{"compound": "CoCu₂Al₃", "space_group": "Fmm2, orthorhombic", "system": "2.5 GPa", "method": "CHGNet 0.3.0 (machine-learned potential)", "remark": "doubtful: it relaxed to a cell whose proportions differ from the given one's by over 8%", "atomic volume [Å³ per atom]": 13.4}